Crystal & Theory & Remark & Result \\
\hline
a single Co adatom on Au(100) & r2SCAN+rVV10 & this method missed its lab check on barriers & hopping diffusion barrier E$_{hop}$ along the lowest-barrier direction 0.974 eV; adatom–substrate atom exchange barrier 0.254 eV \\
isolated Co adatom on Ru(0001) whose top layer contains Au at a fraction of 1/4 & DFT (PBEsol) & not checked against measurements; the added element's arrangement is assumed & hopping diffusion barrier E$_{hop}$ along the lowest-barrier direction 0.989 eV \\
single indium atom on the (111) face of silver & DFT (PBEsol) & the same calculation in r2SCAN+rVV10 missed its lab check on barriers & hopping diffusion barrier E$_{hop}$ along the lowest-barrier direction 0.042 eV \\
a single Pd adatom on Rh(111) & r2SCAN+rVV10 & this method missed its lab check on barriers; the slab's magnetism may be an artefact & hopping diffusion barrier E$_{hop}$ along the lowest-barrier direction 0.132 eV \\
adsorbed Cr monomer on clean W$_{2}$N(001) in the tetragonal β-Mo$_{2}$N-type phase & RPBE & the same calculation in r2SCAN+rVV10 missed its lab check on barriers; the adatom is metastable, as it's lower once it enters or rearranges the surface; it may sink or react before it hops; the surface is metastable, as it has a lower form & hopping diffusion barrier E$_{hop}$ along the lowest-barrier direction 0.585 eV \\
isolated Au adatom on Ti(0001) under 3% biaxial compressive strain & RPBE & not checked against measurements; the program warned about an electronic state; the clean slab's structure differs between functionals & hopping diffusion barrier E$_{hop}$ along the lowest-barrier direction 0.069 eV \\
isolated Ti atom on a MoS$_{2}$ monolayer under 1.5% in-plane biaxial tensile strain & DFT (PBEsol) & the same calculation in r2SCAN+rVV10 missed its lab check on barriers; the adatom is metastable, as it's lower once it enters or rearranges the surface; it may sink or react before it hops; assumes that the spin changes freely along the path; functionals disagree on its spin & hopping diffusion barrier E$_{hop}$ along the lowest-barrier direction 0.708 eV \\
single sulfur atom on the (100) face of tantalum & RPBE & the same calculation in r2SCAN+rVV10 missed its lab check on barriers & hopping diffusion barrier E$_{hop}$ along the lowest-barrier direction 1.158 eV \\
single hafnium atom on the (211) face of tungsten & r2SCAN+rVV10 & this method missed its lab check on barriers; the program warned about an electronic state; the slab's magnetism may be an artefact & hopping diffusion barrier E$_{hop}$ along the lowest-barrier direction 0.607 eV; hopping diffusion barrier E$_{hop}$ along the next-easiest direction after the easiest 2.920 eV; adatom–substrate atom exchange barrier 2.342 eV \\
single indium atom on the (110) face of aluminum & DFT (PBEsol) & the same calculation in r2SCAN+rVV10 missed its lab check on barriers & hopping diffusion barrier E$_{hop}$ along the lowest-barrier direction 0.406 eV; hopping diffusion barrier E$_{hop}$ along the next-easiest direction after the easiest 0.716 eV; adatom–substrate atom exchange barrier 0.553 eV \\
single bismuth atom on the (0001) face of zirconium & r2SCAN+rVV10 & this method missed its lab check on barriers; the slab's magnetism may be an artefact & hopping diffusion barrier E$_{hop}$ along the lowest-barrier direction 0.056 eV \\
isolated Ti adatom on Pt(111) under 3% biaxial compressive strain & DFT (PBEsol) & not checked against measurements & hopping diffusion barrier E$_{hop}$ along the lowest-barrier direction 0.196 eV \\